PET-OMat-S (machine-learned potential) gives BaRuAs (space group P4/nmm, No. 129) (+2% (001) biaxial strain) a lowest zone-center optical phonon frequency (negative if imaginary) of 59.16 cm-1.
PBEsol predicts that Ag3PO4 (silver phosphate) (space group P-3m1, No. 164) (ε = +1% along [11-20], all other strain components zero) has a lowest zone-center optical phonon frequency (negative if imaginary) of 39.48 cm-1.
PET-OMAD-S (machine-learned potential) predicts that Hf2RhZn (space group Fm-3m, No. 225) has a lowest zone-center optical phonon frequency (negative if imaginary) of 30.01 cm-1.
PBEsol predicts that GaAlAsSb (space group Pmm2, No. 25) has a lowest zone-center optical phonon frequency (negative if imaginary) of 62.27 cm-1, an average lattice thermal conductivity at 300 K of 29.93 W/m·K and an isotropic average of the lattice thermal conductivity tensor at 300 K in the absence of isotopic disorder of 30.38 W/m·K.
PBEsol predicts that Cu2CdTiS4 (space group I-42m, No. 121) has a lowest zone-center optical phonon frequency (negative if imaginary) of 58.59 cm-1.
PET-OMat-S (machine-learned potential) predicts that V3Zn6Al2Ga (space group C2/m, No. 12) (-2.25% (001) biaxial strain, out-of-plane dimension fixed) has a lowest zone-center optical phonon frequency (negative if imaginary) of 117.7 cm-1.
r2SCAN gives ScBrI2 (space group P2_1/m, No. 11) a lowest zone-center optical phonon frequency (negative if imaginary) of 27.00 cm-1, a one-third of the trace of the high-frequency dielectric tensor of 3.894 and a mean long-wavelength refractive index of 1.973.
r2SCAN predicts that Ca4MgTe5 (space group Immm, No. 71) (+2% (001) biaxial strain, out-of-plane dimension fixed) has a lowest zone-center optical phonon frequency (negative if imaginary) of -80.43 cm-1, a one-third of the trace of the high-frequency dielectric tensor of 6.101 and a mean long-wavelength refractive index of 2.470.
PET-OMat-S+D3(BJ) (machine-learned potential) gives GaPSSe3 (space group P1, No. 1) a lowest zone-center optical phonon frequency (negative if imaginary) of 60.07 cm-1.
PET-OMat-S (machine-learned potential) gives NbTi2C2N (space group Amm2, No. 38) a lowest zone-center optical phonon frequency (negative if imaginary) of 70.38 cm-1.
PET-OMat-S (machine-learned potential) predicts that L12 PtPd3 (space group Pm-3m, No. 221) (-3% (001) biaxial strain, out-of-plane dimension fixed) has a lowest zone-center optical phonon frequency (negative if imaginary) of 142.0 cm-1.
rVV10 predicts that ZrTe2 (zirconium ditelluride) (space group R-3m, No. 166) has a lowest zone-center optical phonon frequency (negative if imaginary) of 94.56 cm-1.
LDA predicts that AlLaAgIn (space group F-43m, No. 216) has a lowest zone-center optical phonon frequency (negative if imaginary) of 86.81 cm-1.
PBEsol gives CdZn3Te4 (space group P-43m) (on the lattice of PbZn3Te4) a lowest zone-center optical phonon frequency (negative if imaginary) of 49.32 cm-1.
PET-OMat-S (machine-learned potential) predicts that Ni7PdSi4 (space group I-42m, No. 121) has a lowest zone-center optical phonon frequency (negative if imaginary) of 136.3 cm-1.
PET-MAD-S 1.6+D3(BJ) (machine-learned potential) gives Ag2SnGeBr6 (space group R3, No. 146) (-1.5% strain applied along the [0001] axis) a lowest zone-center optical phonon frequency (negative if imaginary) of 23.33 cm-1.
PBEsol+D3(BJ) gives CSe2 (space group Cmce) (at 3 GPa) a lowest zone-center optical phonon frequency (negative if imaginary) of 60.68 cm-1.
PBEsol gives FeSi-type cobalt monosilicide (+1.5% strain applied along the [111] axis) a lowest zone-center optical phonon frequency (negative if imaginary) of 195.4 cm-1.
PBEsol predicts that Sn2PbSi (space group P-6m2, No. 187) (ε = -3% along [0001], all other strain components zero) has a lowest zone-center optical phonon frequency (negative if imaginary) of 12.87 cm-1.
HSE06 predicts that MgSc2Ag (space group Fm-3m, No. 225) has a lowest zone-center optical phonon frequency (negative if imaginary) of 93.37 cm-1.
r2SCAN gives GdLiO2 (space group R-3m, No. 166) a lowest zone-center optical phonon frequency (negative if imaginary) of 120.7 cm-1.
PBEsol gives NaAg2ScCl6 (space group R-3, No. 148) a lowest zone-center optical phonon frequency (negative if imaginary) of 36.26 cm-1, a one-third of the trace of the high-frequency dielectric tensor of 3.895, a mean long-wavelength refractive index of 1.974 and a linear birefringence (e-ray index minus o-ray index) of 0.029.
vdW-DF3-opt1 gives HfIrPtAu (space group Pmmm) a lowest zone-center optical phonon frequency (negative if imaginary) of 103.2 cm-1.
MACE-MPA-0 (machine-learned potential) gives HfSeH2 (space group R3m) (-1.5% biaxial strain in the (0001) plane) a lowest zone-center optical phonon frequency (negative if imaginary) of 152.3 cm-1.
r2SCAN gives CdHg3S3Te (space group Pmn2_1, No. 31) a lowest zone-center optical phonon frequency (negative if imaginary) of 17.19 cm-1.
PBEsol predicts that Au2GaAlO4 (space group Pmma) has a lowest zone-center optical phonon frequency (negative if imaginary) of 55.98 cm-1.
MACE-MPA-0 (machine-learned potential) gives TiPdNiSi (space group F-43m) a lowest zone-center optical phonon frequency (negative if imaginary) of 103.0 cm-1.
r2SCAN gives Sr6SnO8 (space group Fm-3m, No. 225) a lowest zone-center optical phonon frequency (negative if imaginary) of 73.56 cm-1, an average lattice thermal conductivity at 300 K of 5.541 W/m·K and an isotropic average of the lattice thermal conductivity tensor at 300 K in the absence of isotopic disorder of 5.561 W/m·K.
rVV10 gives HgCl2 (mercuric chloride) (space group P3m1, No. 156) a lowest zone-center optical phonon frequency (negative if imaginary) of 17.26 cm-1.
HSE06 predicts that Ca3CoC4 (space group C2/m, No. 12) has a lowest zone-center optical phonon frequency (negative if imaginary) of 91.05 cm-1.
MACE-MPA-0 (machine-learned potential) gives TaMoIr2 (space group I-4m2, No. 119) (cell parameters taken from TaFeIr2) a lowest zone-center optical phonon frequency (negative if imaginary) of 105.9 cm-1.
PBEsol predicts that BaMg2Zn (space group R3m, No. 160) has a lowest zone-center optical phonon frequency (negative if imaginary) of 67.94 cm-1, a phonon contribution to the basal-plane electrical resistivity at 300 K of 48.71 μΩ cm, a phonon-limited resistivity along the c axis at 300 K of 155.4 μΩ cm, a λ of 0.726 and an electronic mean free path at T = 300 K of 3.441 nm.